DFT results

C15 TaCr2, Bi substitutional on Ta, substituted fraction x = 1/8; LAK; density of states within about 0.4 eV of the Fermi level 0.847 states/eV per atom
orthorhombic Ru3Co3CuNi (Pmm2); HSE06; density of states within about 0.4 eV of the Fermi level 0.507 states/eV per atom; spin polarisation near the Fermi level 4.17 %; largest spin moment on one atom 2.251 μB
tetragonal TiPt6Ga (P4/mmm), neutral vacancy on the Pt sublattice (next to 4 Ga and 8 Pt), 32 atoms/cell; r2SCAN+SOC; density of states within about 0.4 eV of the Fermi level 0.473 states/eV per atom
trigonal Ba3Sc2NbO9 (P-3m1), neutral vacancy on the Ba sublattice (site 1 of 2), 30 atoms/cell; PBEsol; density of states within about 0.4 eV of the Fermi level 0.710 states/eV per atom
trigonal YAlSi (P31m), neutral vacancy on the Si sublattice (next to 3 Al and 6 Y), 27 atoms/cell; r2SCAN; density of states within about 0.4 eV of the Fermi level 0.480 states/eV per atom
tetragonal MnPt8 (I4/mmm); PBEsol; density of states within about 0.4 eV of the Fermi level 1.158 states/eV per atom; spin polarisation near the Fermi level 23.69 %; largest spin moment on one atom 3.617 μB
rhombohedral Co2NiAl5 (R-3m), Cu substitutional on Co, doped with 12.5% copper; r2SCAN; density of states within about 0.4 eV of the Fermi level 0.634 states/eV per atom; spin polarisation near the Fermi level -48.50 %; net spin moment of the cell 14.15 μB; largest spin moment on one atom 1.757 μB
rhombohedral TiNb2AlC3 (R3m); r2SCAN; density of states within about 0.4 eV of the Fermi level 0.425 states/eV per atom